First-principles data

AcBbA BcCaB → AcBbA CaAbC sliding pathway of bilayer α-In2Se3 with its four-coordinate sides face to face, under a normal load of 8 GPa, stacking sequence read from the bottom, uppercase = anion | optB86b-vdW (remark: not checked against measurements; a layer's own planes slip at some shifts, so it may keep its form only by symmetry; the stacking is a saddle in r2SCAN+rVV10 once the layers' own planes may shear) | in-plane lattice parameter a constrained to the monolayer value 4.047 Å | electrostatic potential step change (top − bottom, in vacuum) 24.2 mV | 2D ferroelectric polarization (half the magnitude of the out-of-plane dipole change per area on switching) 0.107 pC/m
aqueous-phase reaction of H2O2 with the hafnium silicate model cluster HfF3–OSi(OH)3 that breaks the Hf–O bond but preserves the O–O bond, plus 3 explicit H2O, etchant conc. 1 M, route beginning with attachment of the incoming group to the metal | ωB97M-V/SMD//B3LYP-D4 (remark: this method missed its lab check; includes the metal's uptake of water; the metal may hold too few waters; forms with a further bridge, which can be much lower, were left out) | electronic energy of the reactant complex relative to the isolated reactants -149.5 kJ/mol | electronic energy of the first transition state (Hf-O bond formation) relative to the separated reactants -125.7 kJ/mol | ΔE_elec(separated reactants → IM1, bond unbroken, new metal-bound group other than H2O) -138.3 kJ/mol | ΔE(TS2, 2 H transfers) relative to separated reactants -89.9 kJ/mol | ΔE_elec (separated reactants → Int2, bond intact, new metal-bound group other than H2O) -130.7 kJ/mol | relative electronic energy of TS3 (Hf-O scission, separated reactants set to zero) -95.6 kJ/mol